According to r2SCAN + spin-orbit coupling, Ni3Ti-type Pd3Hf (remark: The undoped crystal's own electrons and holes change the coefficient by 10 μV/K or more up to 10²¹ per cm³ at 300 K, up to 10²¹ at 600 K and up to 10²¹ at 900 K, and the second set's often at heavier doping and lower temperature too. Those values hang on the overlap, and on giving electrons and holes the same relaxation time. HSE06 gives these bands no gap) has a σa/τ (undoped, 300 K) of 140 ×10¹⁸ per Ω m s, a σa/τ (undoped, 600 K) of 140 ×10¹⁸ per Ω m s, a σa/τ (undoped, 900 K) of 140 ×10¹⁸ per Ω m s, a conductivity-to-relaxation-time ratio (undoped, c direction, 300 K) of 190 ×10¹⁸ per Ω m s, a conductivity-to-relaxation-time ratio (undoped, c direction, 600 K) of 190 ×10¹⁸ per Ω m s and a conductivity-to-relaxation-time ratio (undoped, c direction, 900 K) of 190 ×10¹⁸ per Ω m s.